Calculated properties

crystal; space group; system; method; d_min(K–X) in bulk, X = any neighboring atom, charge state +1 [Å]; Lowdin charge of K, bulk defect in charge state +1 [e]
Si; Fd-3m; interstitial K at the perfect screw dislocation, Burgers vector 1/2⟨110⟩, line along ⟨110⟩, core structure: glide set, reconstructed with a double period, one defect per 15.4 Å of line; r2SCAN; 2.59; 0.85